Calculations on I bound to the Si vacancy in RuSi (Pm-3m) (I next to 8 Ru and 6 Si) with r2SCAN yield a minimum I-Ru distance of 2.60 Å, a minimum I-Si distance of 3.02 Å and a distance from I to the nearest ideal Si lattice site (vacant) of 0.00 Å.